| compound | space group | case | functional | result |
|---|---|---|---|---|
| Na<sub>2</sub>Re<sub>3</sub>O<sub>9</sub> | P-3m1 | - | DFT-r2SCAN | current spin polarisation (positive for majority spin) 0.0 %; lowest plasma frequency ω<sub>p</sub> along any direction 5.66 eV; free-carrier plasma frequency along the direction where it is highest 5.90 eV; ρ × λ 11.1 10⁻¹⁶ Ω m²; ρλ along the best axis 10.8 10⁻¹⁶ Ω m²; resistivity times electron mean free path along the axis where the product is largest 11.8 10⁻¹⁶ Ω m² |
| Na<sub>3</sub>YF<sub>6</sub> | Pmn2<sub>1</sub> | nonmagnetic calculation | DFT-r2SCAN | heat of formation -3.5 eV atom⁻¹ |
| Ba<sub>2</sub>IrO<sub>4</sub> | I4/mmm | - | DFT-r2SCAN | optical transmission window width above the lowest-energy plasmon 0.79 eV; bandwidth of hyperbolic dispersion 0.94 eV; metric chroma (C*) 5; color coordinate L* 48; CIE a* -4; color coordinate b* 3 |
| K2O2 | Cmce | - | r2SCAN+rVV10 | net magnetic moment μ 0.0 μB per atom |